First-principles data

Within r2SCAN+rVV10, Si(OEt)4 adsorbed on fluorinated anatase TiO2(101), with 5.2 terminal F and 5.2 bridging F per nm² (0.86 intact molecules per nm²) (remark: the gap nearly closes, so it's sensitive to the cell and method) is found to have a deformation energy of the substrate of 0.01 eV, an energy cost of distorting the adsorbate from its free geometry to its adsorbed geometry of 0.04 eV, an interaction energy of the deformed adsorbate and surface of -0.66 eV and an E$_{ads}$,nl (nonlocal dispersion part of the adsorption energy) of -0.53 eV. Si$_2$H$_6$ adsorbed on CH$_3$-terminated Si(111), with one CH$_3$ on each top Si atom (0.87 intact molecules per nm²) was studied in r2SCAN+rVV10, where its deformation energy of the substrate equals 0.00 eV, its energy cost of distorting the adsorbate from its free geometry to its adsorbed geometry equals 0.05 eV, its interaction energy of the deformed adsorbate and surface equals -0.28 eV and its E$_{ads}$,nl (nonlocal dispersion part of the adsorption energy) equals -0.18 eV. Within r2SCAN+rVV10, SiMe3(NMe2) adsorbed on α-cristobalite SiO2(101) with 4.9 Si-H per nm² (coverage 0.61 per nm², intact) is found to have a deformation energy of the substrate of 0.01 eV, an energy cost of distorting the adsorbate from its free geometry to its adsorbed geometry of 0.02 eV, an interaction energy of the deformed adsorbate and surface of -0.46 eV and an E$_{ads}$,nl (nonlocal dispersion part of the adsorption energy) of -0.33 eV. NF$_3$ adsorption on OH- and H-covered Ge(100)-2×1, one OH and one H per dimer, all OH on the same side of the row (0.78 intact molecules per nm²) was studied in r2SCAN+rVV10 (remark: at best metastable, as a reacted form is lower in r2SCAN+rVV10), where its deformation energy of the substrate equals 0.01 eV, its energy cost of distorting the adsorbate from its free geometry to its adsorbed geometry equals 0.00 eV, its interaction energy of the deformed adsorbate and surface equals -0.27 eV, its E$_{ads}$,nl (nonlocal dispersion part of the adsorption energy) equals -0.16 eV, its adsorption-induced change in zero-point energy equals 0.02 eV and its maximum adsorbate vibrational wavenumber (harmonic approximation) equals 1029 cm-1.